First-principles data

corundum (alumina), vanadium substitutional on Al, neutral, 2 unpaired electrons by DFT-HSE06 → V–O distance to the 3 nearest O neighbors 1.94 Å, k_stretch(V–O) for the 3 nearest O atoms 8.7 eV/Å², vanadium–oxygen separation for the 4th to 6th closest neighbouring oxygen atoms 2.03 Å, V–O stretching force constant for the 4th to 6th nearest O atoms 5.5 eV/Å²